First-principles data

* an isolated pair of neutral Ti and Ru atoms, lowest electronic state found, head-on collision, by centre-of-mass energy: scalar-relativistic CCSD(T) (remark: not checked against measurements) apsis of the collision at 30 eV 1.200 Å, apsis of the collision at 100 eV 0.995 Å, apsis of the collision at 300 eV 0.797 Å, apsis of the collision at 1000 eV 0.588 Å, apsis of the collision at 3000 eV 0.4046 Å
* neutral N atom interacting with a neutral Ir atom in vacuum, lowest electronic state found, head-on collision, by centre-of-mass energy: scalar-relativistic ωB97M-V (remark: not checked against measurements; lacks spin-orbit coupling, which matters here) apsis of the collision at 1 eV 1.281 Å, apsis of the collision at 3 eV 1.247 Å, apsis of the collision at 10 eV 1.165 Å, apsis of the collision at 30 eV 1.036 Å, apsis of the collision at 100 eV 0.849 Å
* neutral Ge atom interacting with a neutral Cs atom in vacuum, lowest electronic state found, head-on collision, by centre-of-mass energy: scalar-relativistic ωB97M-V (remark: not checked against measurements) apsis of the collision at 1 eV 2.309 Å, apsis of the collision at 3 eV 2.098 Å, apsis of the collision at 10 eV 1.804 Å, apsis of the collision at 30 eV 1.510 Å, apsis of the collision at 100 eV 1.182 Å, apsis of the collision at 300 eV 0.913 Å
* neutral Si atom interacting with a neutral Zr atom in vacuum, lowest electronic state found, head-on collision, by centre-of-mass energy: scalar-relativistic PBE0 (remark: not checked against measurements) apsis of the collision at 1 eV 1.772 Å, apsis of the collision at 3 eV 1.691 Å, apsis of the collision at 10 eV 1.519 Å, apsis of the collision at 30 eV 1.292 Å, apsis of the collision at 100 eV 1.021 Å, apsis of the collision at 300 eV 0.754 Å
* neutral Sc atom interacting with a neutral Fe atom in vacuum, lowest electronic state found, head-on collision, by centre-of-mass energy: scalar-relativistic r2SCAN (remark: not checked against measurements) apsis of the collision at 1000 eV 0.503 Å, apsis of the collision at 3000 eV 0.3369 Å
* an isolated pair of neutral C and Hg atoms, lowest electronic state found, head-on collision, by centre-of-mass energy: scalar-relativistic ωB97M-V (remark: not checked against measurements) apsis of the collision at 1000 eV 0.4571 Å, apsis of the collision at 3000 eV 0.303 Å
* neutral N atom interacting with a neutral Lu atom in vacuum, lowest electronic state found, head-on collision, by centre-of-mass energy: scalar-relativistic LDA (remark: not checked against measurements) apsis of the collision at 1000 eV 0.4527 Å, apsis of the collision at 3000 eV 0.305 Å
* neutral Mn atom interacting with a neutral Ba atom in vacuum, lowest electronic state found, head-on collision, by centre-of-mass energy: scalar-relativistic r2SCAN (remark: not checked against measurements) apsis of the collision at 1 eV 2.023 Å, apsis of the collision at 3 eV 1.840 Å, apsis of the collision at 10 eV 1.599 Å, apsis of the collision at 30 eV 1.359 Å, apsis of the collision at 100 eV 1.089 Å, apsis of the collision at 300 eV 0.860 Å
* neutral K atom interacting with a neutral W atom in vacuum, lowest electronic state found, head-on collision, by centre-of-mass energy: scalar-relativistic PBE0 (remark: not checked against measurements) apsis of the collision at 300 eV 0.841 Å, apsis of the collision at 1000 eV 0.606 Å, apsis of the collision at 3000 eV 0.4297 Å
* neutral C atom interacting with a neutral Kr atom in vacuum, lowest electronic state found, head-on collision, by centre-of-mass energy: scalar-relativistic Hartree-Fock (remark: not checked against measurements) apsis of the collision at 1 eV 2.098 Å, apsis of the collision at 3 eV 1.708 Å, apsis of the collision at 10 eV 1.358 Å, apsis of the collision at 30 eV 1.100 Å, apsis of the collision at 100 eV 0.836 Å, apsis of the collision at 300 eV 0.594 Å
* neutral K atom interacting with a neutral Hf atom in vacuum, lowest electronic state found, head-on collision, by centre-of-mass energy: scalar-relativistic MP2 (remark: not checked against measurements) apsis of the collision at 300 eV 0.834 Å, apsis of the collision at 1000 eV 0.598 Å
* an isolated pair of neutral I and Cs atoms, lowest electronic state found, head-on collision, by centre-of-mass energy: scalar-relativistic LDA (remark: not checked against measurements) apsis of the collision at 1000 eV 0.751 Å, apsis of the collision at 3000 eV 0.538 Å
* isolated system of two neutral ruthenium atoms, lowest electronic state found, head-on collision, by centre-of-mass energy: scalar-relativistic LDA (remark: not checked against measurements) apsis of the collision at 1 eV 1.572 Å, apsis of the collision at 3 eV 1.537 Å, apsis of the collision at 10 eV 1.449 Å, apsis of the collision at 30 eV 1.312 Å, apsis of the collision at 100 eV 1.109 Å, apsis of the collision at 300 eV 0.904 Å
* neutral Cu atom interacting with a neutral Rh atom in vacuum, lowest electronic state found, head-on collision, by centre-of-mass energy: scalar-relativistic CCSD(T) (remark: not checked against measurements) apsis of the collision at 1000 eV 0.608 Å, apsis of the collision at 3000 eV 0.4369 Å
* neutral Pd atom interacting with a neutral Xe atom in vacuum, lowest electronic state found, head-on collision, by centre-of-mass energy: scalar-relativistic Hartree-Fock (remark: not checked against measurements) apsis of the collision at 1000 eV 0.727 Å, apsis of the collision at 3000 eV 0.524 Å
* an isolated pair of neutral B and O atoms, lowest electronic state found, head-on collision, by centre-of-mass energy: scalar-relativistic r2SCAN (remark: not checked against measurements) apsis of the collision at 1 eV 0.880 Å, apsis of the collision at 3 eV 0.859 Å, apsis of the collision at 10 eV 0.801 Å, apsis of the collision at 30 eV 0.701 Å, apsis of the collision at 100 eV 0.539 Å, apsis of the collision at 300 eV 0.3493 Å
* neutral Al atom interacting with a neutral Cl atom in vacuum, lowest electronic state found, head-on collision, by centre-of-mass energy: scalar-relativistic CCSD(T) (remark: not checked against measurements) apsis of the collision at 1000 eV 0.4134 Å, apsis of the collision at 3000 eV 0.2492 Å
* neutral He atom interacting with a neutral Cl atom in vacuum, lowest electronic state found, head-on collision, by centre-of-mass energy: scalar-relativistic r2SCAN (remark: not checked against measurements) apsis of the collision at 1000 eV 0.1831 Å, apsis of the collision at 3000 eV 0.0928 Å
* an isolated pair of neutral Mg and Al atoms, lowest electronic state found, head-on collision, by centre-of-mass energy: scalar-relativistic PBE0 (remark: not checked against measurements) apsis of the collision at 1 eV 2.131 Å, apsis of the collision at 3 eV 1.878 Å, apsis of the collision at 10 eV 1.479 Å, apsis of the collision at 30 eV 1.102 Å, apsis of the collision at 100 eV 0.801 Å, apsis of the collision at 300 eV 0.587 Å
* an isolated pair of neutral N and Al atoms, lowest electronic state found, head-on collision, by centre-of-mass energy: scalar-relativistic PBE0 (remark: not checked against measurements) apsis of the collision at 1 eV 1.356 Å, apsis of the collision at 3 eV 1.283 Å, apsis of the collision at 10 eV 1.143 Å, apsis of the collision at 30 eV 0.947 Å, apsis of the collision at 100 eV 0.674 Å, apsis of the collision at 300 eV 0.4725 Å
* neutral Ga atom interacting with a neutral Re atom in vacuum, lowest electronic state found, head-on collision, by centre-of-mass energy: scalar-relativistic LDA (remark: not checked against measurements) apsis of the collision at 300 eV 0.881 Å, apsis of the collision at 1000 eV 0.660 Å, apsis of the collision at 3000 eV 0.4867 Å
* an isolated pair of neutral Se and Ba atoms, lowest electronic state found, head-on collision, by centre-of-mass energy: scalar-relativistic CCSD(T) (remark: not checked against measurements) apsis of the collision at 1 eV 2.058 Å, apsis of the collision at 3 eV 1.974 Å, apsis of the collision at 10 eV 1.789 Å, apsis of the collision at 30 eV 1.536 Å, apsis of the collision at 100 eV 1.223 Å, apsis of the collision at 300 eV 0.939 Å
* neutral Li atom interacting with a neutral B atom in vacuum, lowest electronic state found, head-on collision, by centre-of-mass energy: scalar-relativistic PBE0 (remark: not checked against measurements) apsis of the collision at 1 eV 1.395 Å, apsis of the collision at 3 eV 1.230 Å, apsis of the collision at 10 eV 0.933 Å, apsis of the collision at 30 eV 0.637 Å, apsis of the collision at 100 eV 0.412 Å, apsis of the collision at 300 eV 0.2527 Å
* isolated system of two neutral silicon atoms, lowest electronic state found, head-on collision, by centre-of-mass energy: scalar-relativistic LDA (remark: not checked against measurements) apsis of the collision at 1 eV 1.576 Å, apsis of the collision at 3 eV 1.508 Å, apsis of the collision at 10 eV 1.353 Å, apsis of the collision at 30 eV 1.124 Å, apsis of the collision at 100 eV 0.828 Å, apsis of the collision at 300 eV 0.604 Å